Simulation summary

Within r²SCAN, the two-layer Shockley-type stacking fault with the Zhdanov sequence (6,2) on (0001) in carborundum (P6_3mc) (4H polytype, Zhdanov numbers counted towards the Si face, under 2% tensile biaxial strain in the plane) is found to have a normal displacement across the fault (positive for expansion) of -0.016 angstrom and a −eΔφ across the fault, going toward the cation face (φ = electrostatic potential) of -0.298 eV.
The APB on (110) in zinc(II) sulfide (F-43m) (after sliding sideways from the ideal structure, with 10×10²⁰ free electrons per cm³) was studied in r²SCAN, where its normal displacement across the fault (positive for expansion) equals 0.381 angstrom.
a body-centered cubic Mo0.75Ta0.25 random alloy midway through 1/2[1-11] slip on the (110) plane (without segregation) was studied in r²SCAN (remark: rough), where its rigid-body expansion along the fault-plane normal equals 0.19 angstrom.
the I2 stacking fault on (0001) in a random hcp Ru0.75Re0.25 alloy (without segregation) was studied in r²SCAN (remark: rough), where its rigid-body expansion along the fault-plane normal equals 0.09 angstrom.